Crystal; Case; Theory; Remark; Mixing energy relative to isostructural Hf2ZrSe6 and Hf2ZrS6 sheets [meV/atom]
Hf2S2Se4Zr; two-dimensional crystal; DFT (r2SCAN); doubtful: the cell and its end members may not have kept one structure; -0.285